Calculated properties

Cs₂AsF₅ in Cm / r²SCAN / density: 4.41 g/cm³ / energy above competing phases: 15 meV/atom / cohesive energy: 3.75 eV/atom